Simulation summary

Crystal  Symmetry  Method  Calculated E_gap [eV]
tetragonal cadmium germanium nitride (CdGeN2)  No. 122  HSEsol  2.12
monoclinic Sr29La2O32  No. 12  HSE  4.55
orthorhombic perovskite scandium orthoaluminate  -  DD-RSH-CAM  8.24
orthorhombic RbAlTiO4  No. 33  HSE  6.15